With DFT-HSE06, we obtain for Ni4Mg2In5Sn (P-42m) a D(E) averaged from about 0.4 eV below to about 0.4 eV above EF of 0.382 states/eV per atom, a maximum phonon frequency at Γ (simulation cell) of 236.3 cm-1 and a ΔH_mix relative to Ni4Mg3In5 (P-43m) and Ni4In5Sn3 (P-43m) of -3.366 meV atom⁻¹.
Calculations on LaTiAu2Zn (I-4m2) with DFT-PBEsol yield a bulk modulus B0 of 105 GPa.
Calculations on Ti2Pt (I4/mmm) with PBEsol+DMFT yield a long-time d-shell moment in the paramagnet (maximum over sites) of 0.101 μ_B, a maximum instantaneous local moment of a d shell of 1.631 μ_B and a quasiparticle mass enhancement factor m*/mb of 1.131.
Calculations on TiNb2CN2 (Cm) with DFT-r2SCAN yield a D(E) averaged from about 0.2 eV below to about 0.2 eV above EF of 0.589 states/eV per atom.
With GFN1-xTB (tight binding), we obtain for Pb4SSe2Te (R3m) (at 4 GPa) a lowest optical-branch frequency at the BZ center (negative for an imaginary mode) of 35.79 cm-1.
Calculations on CaRh3SiGe (P-6m2) with DFT-HSE06 yield a formation enthalpy of -1.0 eV atom⁻¹.
With r²SCAN+SOC, we obtain for Cd4Hg2STe5 (P3m1) a theoretical band gap of 0.0 eV.
With DFT-PBEsol, we obtain for Mg2HfO4 (C2/m) (-2.25% biaxial strain in the (100) plane) a theoretical Eg^dir of 3.877 eV.
With DFT-r2SCAN, we obtain for Sr2Co3O5 (Immm) (remark: doubtful: the cell isn't fully relaxed) a D(E) averaged from about 0.2 eV below to about 0.2 eV above EF of 0.348 states/eV per atom, a DOS spin polarization near EF of -75.84 % and a largest atomic spin magnetic moment of 2.482 μ_B.
Calculations on Ba2Au (Fm-3m) with DFT-PBEsol yield a formation enthalpy of -0.5 eV atom⁻¹.
With RS-DDH, we obtain for CuSiO3 (Pmma) (+0.5% (001) biaxial strain) (remark: not the ground state) a net magnetization of 0.2 μ_B/atom.
Calculations on Rb2AlF6 (P-3m1) with DFT-PBEsol yield a c33 of 33.25 GPa, a c44 of 10.31 GPa, an isotropic Poisson ratio (VRH) of 0.311, a longitudinal sound velocity vl (polycrystalline) of 3.314 km/s, a polycrystalline transverse sound velocity of 1.737 km/s and a Debye temperature derived from elastic moduli of 231.8 K.